The reaction GaMe3 → GaMe2* + Me* (GaMe3 = trimethylgallium) at a full inhibitor layer of aniline (bound by aniline → C6H6N* + ½ H2; 4.5 per nm²), less one molecule per cell, on pristine TiN(100) (surface cell area 1.78 nm², p = 10 Pa) was studied in transition-state theory on r2SCAN+rVV10 (remark: not checked against measurements; from a constrained structure, not a true saddle; with estimated vibrations), where its Arrhenius activation energy of the reaction from the adsorbed state (250 °C) equals 0.35 eV, its log10 of the prefactor of the reaction from the adsorbed state in s⁻¹ (250 °C) equals 10.6, its log10 of the rate constant of the reaction from the adsorbed state in s⁻¹ (250 °C) equals 7.3, its log10 of the reverse rate constant in s⁻¹ (250 °C) equals 12.1 and its log10 of the forward rate per site in s⁻¹, ignoring the reverse reaction (250 °C) equals 2.3.
Within transition-state theory on rev-vdW-DF2//r2SCAN+rVV10, the reaction Ru(EtCp)2 → C14H17Ru* + H* (by C-H scission; Ru(EtCp)2 = bis(ethylcyclopentadienyl)ruthenium) at a full inhibitor layer of butylsilane (bound by SiH3(nBu) → SiC4H10* + H2; 6.3 per nm²), less one molecule per cell, on clean (0001) facet of Ru (surface cell area 1.57 nm², p = 10 Pa) (remark: not checked against measurements; from a constrained structure, not a true saddle; the reference layer relaxed to a lower form; with estimated vibrations) is found to have a Arrhenius activation energy of the reaction from the adsorbed state (250 °C) of 4.69 eV, a log10 of the rate constant of the reaction from the adsorbed state in s⁻¹ (250 °C) of -32.4 and a log10 of the reaction probability per collision (250 °C) of -46.0.
Within transition-state theory on rev-vdW-DF2//r2SCAN+rVV10, the reaction [C7H8N]* + HfCl4 → Cl* + [C7H8N]HfCl3 at a full inhibitor layer of p-toluidine (bound by toluidine → C7H8N* + ½ H2; 4.0 per nm²), less one molecule per cell, on clean (111) facet of Cu (surface cell area 1.48 nm², p = 10 Pa) (remark: not checked against measurements; from a constrained structure, not a true saddle; the products lie above the transition state; the top may be a constrained point on the way into the layer; with estimated vibrations) is found to have a Arrhenius activation energy of the reaction from the adsorbed state (250 °C) of 0.68 eV, a log10 of the rate constant of the reaction from the adsorbed state in s⁻¹ (250 °C) of 6.6 and a log10 of the reaction probability per collision (250 °C) of -6.8.
Within transition-state theory on optB88-vdW//r2SCAN+rVV10, the reaction Mo(NtBu)2(NMe2)* + H2 → MoH(NtBu)(NHtBu)(NMe2)* on non-crystalline HfO₂ with 6.7 OH groups per square nanometre and Mo(=NtBu)2(NMe2) grafted onto O by dimethylamine elimination between Mo(=NtBu)2(NMe2)2 and a surface O-H group (surface cell area 2.39 nm², p = 10 Pa) (remark: not checked against measurements; one patch of a glass that a learned potential made; other bonds change too; the reference surface relaxed to a lower form; with estimated vibrations) is found to have a Arrhenius activation energy of the reaction from the adsorbed state (250 °C) of 1.38 eV, a log10 of the rate constant of the reaction from the adsorbed state in s⁻¹ (250 °C) of -3.1, a log10 of the reverse rate constant in s⁻¹ (250 °C) of 2.5 and a log10 of the forward rate per site in s⁻¹, ignoring the reverse reaction (250 °C) of -10.5.
Within transition-state theory on rev-vdW-DF2//r2SCAN+rVV10, the reaction [C6H6N]* + Ta(NMe2)5 → NMe2* + [C6H6N]Ta(NMe2)4* (Ta(NMe2)5 = pentakis(dimethylamido)tantalum) at a full inhibitor layer of aniline (bound by aniline → C6H6N* + ½ H2; 2.7 per nm²), less one molecule per cell, on clean (110) facet of W (surface cell area 1.48 nm², p = 10 Pa) (remark: not checked against measurements; from a constrained structure, not a true saddle; with estimated vibrations) is found to have a Arrhenius activation energy of the reaction from the adsorbed state (250 °C) of 1.85 eV, a log10 of the rate constant of the reaction from the adsorbed state in s⁻¹ (250 °C) of -8.3, a log10 of the reverse rate constant in s⁻¹ (250 °C) of -3.7 and a log10 of the reaction probability per collision (250 °C) of -20.0.
The reaction O-H* + Y(MeCp)3 → O-Y(MeCp)2* + MeCpH (Y(MeCp)3 = tris(methylcyclopentadienyl)yttrium) at a full inhibitor layer of (dimethylamino)trimethylsilane (bound by SiMe3(NMe2) + H* → SiC3H9* + C2H7N; 2.8 per nm²), less one molecule per cell, on non-crystalline SiO₂ with 4.1 surface OH groups per square nanometer (surface cell area 1.45 nm², p = 10 Pa) was studied in transition-state theory on ωB97M-V//r2SCAN+rVV10 (remark: not checked against measurements; one patch of a glass that a learned potential made; the slab has a lower form; with estimated vibrations), where its Arrhenius activation energy of the reaction from the adsorbed state (250 °C) equals 0.82 eV, its log10 of the rate constant of the reaction from the adsorbed state in s⁻¹ (250 °C) equals 3.2, its log10 of the reverse rate constant in s⁻¹ (250 °C) equals 5.0 and its log10 of the reaction probability per collision (250 °C) equals -5.7.